Calculated properties

formula	space group	functional	remark	net magnetic moment [μB/atom]
tetragonal Ta5Ni13Pd2	I4/mmm, tetragonal	r2SCAN	-	0.00
Cu3Ta2O8	P-1	r2SCAN	-	0.00
orthorhombic FeNiPt	Cmmm, orthorhombic	r2SCAN	-	1.49
triclinic Ga7TcSi8O28	P1, triclinic	PBE0	the magnetic order is undecided	0.09